First-principles data

Within harmonic transition-state theory on r2SCAN+rVV10//rev-vdW-DF2, the surface reaction SiH3CH3* → SiH2CH3* + H* on silicon-terminated TaSi2(10-12) precovered with 7.9 CH3O/nm² (1.53 nm² cell) (remark: the same calculation in rev-vdW-DF2 missed its lab check on clean surfaces' barriers; the layer has a lower arrangement that the search missed; the surface itself rearranges; counts from the reactant's rearranged layer; the top may be too high, as its layer is in a higher form than the reactant's; the search may have missed a lower arrangement of the layer; may include a further rebuilding of the surface; the barrier may be far too high, as the top wasn't joined to the reactant; any barrier to entering the layer is left out; no saddle, as the path falls straight to the products) is found to have a log10 of the unblocked reaction probability per gas-surface encounter at 300 °C (no blocking by the layer) of -3.4.
Within r2SCAN+rVV10, the band of the antisymmetric deformation of CH3 bonded to C (the higher in wavenumber of 2 such; one mode per cell) at the reacting site before the step Et* + H* → C2H6 (earlier: C2H6 dissociates at a bond to H) on bare rhodium (111) substrate (1.0 nm² cell) (remark: not checked against measurements) is found to have an IR intensity per cell with the field normal to the surface of 0.5 km/mol.